Computed values

At the rev-vdW-DF2 level, solid Ni(C12H28NP2Se)2 (C12H28NP2Se has SMILES CC(C)P(N=P([Se-])(C(C)C)C(C)C)C(C)C) (P21/c molecular crystal with 2 formula units in the primitive unit cell) shows an average length of the Ni–Se bonds of 2.307 angstrom, an average length of the Ni–P bonds of 2.226 angstrom, a smallest intermolecular H–H separation of 2.12 angstrom, a shortest intermolecular d(C···H) of 2.80 angstrom and a smallest intermolecular C–C separation of 3.38 angstrom.